First-principles data

K2RhO3 [Immm] by r²SCAN -> energy of formation -1.22 eV/atom
LuGa3O6 [Aea2] by r²SCAN -> net moment 0.00 μB/atom
(01-12)-oriented rhombohedral Hf3O surface [R-3c] by r²SCAN -> surface energy 2.22 J/m2
tetragonal LuCr2Zn4 [I4/mmm] by r²SCAN -> calculated band gap 0.00 eV
monoclinic Cs4WS5 [P21/m] by DD-RSH-CAM with spin-orbit coupling -> calculated band gap 1.98 eV
GeSi2Te3 [R3m] by optB86b-vdW -> volume 27.2 Å³/atom
hexagonal Mg2FeO3(OH)2 [P63/mmc] by r²SCAN+rVV10 -> bulk modulus 94 GPa
orthorhombic lithium metathiogermanate (Li2GeS3) [Cmc21] by r²SCAN -> bulk modulus 37 GPa
triclinic Ag3RhHfO5 [P-1] by r²SCAN+rVV10 -> density 8.78 g/cm³, energy above competing phases 60 meV/atom, cohesive energy 5.08 eV/atom, states at Fermi level 0.27 per eV per atom
ZnCr2ZrSe6 [Cm] by r²SCAN+rVV10 -> volume 22.2 Å³/atom
BiGeTe [P-3m1] by vdW-DF3-opt2 -> energy of formation -0.01 eV/atom
trigonal Y2SbS3 [P-3m1] by r²SCAN+rVV10 -> net moment 0.00 μB/atom
tetragonal calcium difluoride (CaF2) [P42/mnm] by r²SCAN+U -> net moment 0.00 μB/atom
monoclinic LaCr3As3 [P21/m] by HSE06+D3 -> density 6.65 g/cm³
hexagonal RbN [P-62m] by r²SCAN -> net moment 0.17 μB/atom
orthorhombic NiFe2SiO6 [Cmcm] by r²SCAN+U -> density 4.80 g/cm³
trigonal BiMnV2Te2 [P-3m1] by r²SCAN+rVV10 -> net moment 0.68 μB/atom
tetragonal SrSnAs2 [I-42d] by r²SCAN+rVV10 -> net moment 0.00 μB/atom
triclinic InWO3 [P-1] by r²SCAN -> density 8.49 g/cm³, energy above competing phases 8 meV/atom, cohesive energy 5.65 eV/atom
monoclinic Ba2Mn2Fe7AlO16 [P2] by r²SCAN+U -> density 4.87 g/cm³, energy above competing phases 37 meV/atom
Ti2Au5As2 [Pc] by r²SCAN+rVV10 -> density 13.04 g/cm³, energy above competing phases 54 meV/atom, cohesive energy 4.32 eV/atom, states at Fermi level 0.39 per eV per atom
orthorhombic Cr2SnSe5 [Cmc21] by r²SCAN+U+rVV10 -> energy of formation -0.60 eV/atom
orthorhombic Ca2MnTc3O9 [Pnma] by r²SCAN+U -> volume 11.3 Å³/atom
trigonal tricobalt tetraselenide (Co3Se4) [P-31m], (11-22) surface by r²SCAN -> work function 5.30 eV
rhombohedral Rh3F4 [R3] by r²SCAN -> energy of formation -1.29 eV/atom
cubic Ti2NbAl [Fm-3m] by r²SCAN -> volume 16.7 Å³/atom
triclinic NiMo6S8 [P-1] by r²SCAN -> density 5.53 g/cm³, energy above competing phases 82 meV/atom, cohesive energy 4.84 eV/atom, states at Fermi level 0.58 per eV per atom
V2AsO6 [Pc] by a learned potential -> height above the crystal of the lowest other structure that a search finds, as a learned potential, and not DFT, relaxes both -14 meV per atom
MgBeO2 [Pca21] by r²SCAN -> energy of formation -2.90 eV/atom
triclinic B2N2Se [P1] by HSE06 -> calculated least direct gap 2.86 eV
tetragonal B2O2S [I41/amd] by r²SCAN+rVV10 -> volume 19.4 Å³/atom
CoGa2TiO6 [Ibca] by r²SCAN+U -> volume 10.3 Å³/atom